Calculated properties

| Compound | Symmetry | System | Functional | Result |
|---|---|---|---|---|
| Na₅Dy₄Si₄O₁₆F | I4̄, no. 82 | - | DFT-r2SCAN | 1D u_rms(Na) at 0 K 0.069 Å; 1D u_rms(Dy) at 0 K 0.030 Å; 1D u_rms(Si) at 0 K 0.040 Å; 1D u_rms(O) at 0 K 0.057 Å; 1D u_rms(F) at 0 K 0.062 Å |
| BiAu₃O₆ | C2/m, no. 12 | - | DFT-r2SCAN | constant-volume specific heat (Cv, 298 K) 0.220 J/g·K |
| Lu₂GeO₅ | Pnma, no. 62 | for T = 600 K | DFT-r2SCAN | frequency at 50% cumulative lattice thermal conductivity 49 cm^-1; frequency at 90% cumulative lattice thermal conductivity 149 cm^-1 |
| Sr₃ZnIrO₆ | C2/c, no. 15 | - | PBEsol+U | high-frequency dielectric constant ε∞ 6.59; phonon contribution to the static permittivity 10.4; optical index n 2.57; birefringence δ 0.612; sub-bandgap reflectance 0.193; electronic polarizability volume 22.9 Å³ per formula unit |